Computed values

We ran HSE06 on a complex of a gold substitutional and hydrogen at an interstitial site (Au_Si–H_i) in c-Si (charge 0, spin 1, about Cs symmetry, nucleus: Si with 4 Si at 2.36 Å, 5.97 Å from the atom with the most spin, mean of 2 alike) (remark: the ground state is unsure; the isotropic part lacks core polarization) and found that its ²⁹Si principal hyperfine coupling constant (smallest in magnitude) is -8.50 MHz, its intermediate-magnitude principal value of the ²⁹Si hyperfine tensor is -8.74 MHz and its ²⁹Si HF tensor principal value Aii (largest in magnitude) is -15.7 MHz.